First-principles data

When the (112̄0) wurtzite CdS surface (6.2 Å thick film) is calculated with r²SCAN, the average nearest-neighbour interatomic distance is 2.488 Å, the distance between the top and bottom atomic planes of the slab is 4.412 Å and the minimum distance between any two atoms is 2.457 Å.

When CoPd₂Ni in Pmm2, no. 25 is calculated with GGA-PBEsol, the average volume per atom is 12.7 Å3/atom.

When the (010) PdNiSi₂ surface in Pmn2₁, no. 31 (10.7 Å thick film) is calculated with GGA-PBE, the E_vac − EF is 4.58 eV.

We ran DFT-LDA on cadmium incorporated on the bismuth sublattice (Cd_Bi) (site 1 of 2) in ScBi₂AlO₆ in R3, no. 146 (25% Cd-doped) and found that its calculated largest energy gap near the Fermi level is 2.505 eV and its calculated HOMO-LUMO gap is 0.000 eV.

When the (112̄0) Cd₂SeTe surface in P3m1, no. 156 (8.9 Å thick film) is calculated with r²SCAN, the EA is 3.93 eV.

In the lab, Ni2Si (Pnma) shows a formation enthalpy of -33.6 kcal/mol (298 K). We ran r²SCAN on Ni2Si in P-62m (remark: doubtful: it includes the strain energy of another functional's geometry) and found that its E_form is -0.54 eV/atom.

When a neutral W vacancy (site 1 of 4) in W4Se7Te in Cm (24-atom cell) is calculated with PBE+D3(BJ), the mean radial displacement of the defect's first coordination shell (positive outward) is -0.013 Å and the maximum displacement of a host atom from its unrelaxed position is 0.505 Å.

When SrCa₂Ga₃Ge₃H₃ in R3, no. 146 is calculated with PW91, the mixing energy relative to CaGaGeH and SrGaGeH in the P3m1 structure is 1.599 meV/atom.

We ran GGA-PBE on SiGeC₂O₈ in P1, no. 1 and found that its mh* (harmonic average over directions) is 4.517 mₑ.

We ran HSE06@PBE on a two-dimensional (2D) nanosheet of BiSbTe₃ in C2/m, no. 12 (1 layer thick) and found that its calculated minimum direct band gap is 1.403 eV.

When boron incorporated on the tin sublattice (B_Sn) in zinc-blende SnC in F4̄3m, no. 216 (25% B-doped) is calculated with revPBE, the calculated largest energy gap near the Fermi level is 1.121 eV and the calculated HOMO-LUMO gap is 0.000 eV.

When Al₅PAs₄ in R3m, no. 160 is calculated with PBE+D3 (remark: doubtful: it includes the strain energy of another functional's geometry), the E_form is -0.53 eV/atom.